Computed values

Formula & Symmetry & Case & Theory & Remark & ΔE_sub [eV] \\
\hline
barite-type BaCrO₄ & - & Cr-site W, 1 in 8 & GGA-PBEsol & doubtful: two programs disagree under PBEsol & -0.9 \\
Ta₂NbMoC₃ & #160 & Ta-site Zr (3-fold site), 1 in 8 & GGA-PBEsol & - & -0.2 \\